DFT results

Formula	Space group	Case	Functional	Remark	Isotropic component of the ¹⁷⁷Hf hyperfine tensor [MHz]	Axial part (A∥ − A_iso)/2 of the ¹⁷⁷Hf hyperfine tensor [MHz]
HfO2	Pca21	N on O's site next to Sc on Hf's site, charge +1, spin 1/2, on the O site with 3 Hf at a mean 2.10 Å, about C1 symmetry, nucleus: Hf with 7 O at 2.05 to 2.41 Å, 3.22 Å from the atom with the most spin	DD-PBE0 on HSE06 geometries	the electron may be partly the host's own; the isotropic part lacks core polarization	19.2	1.98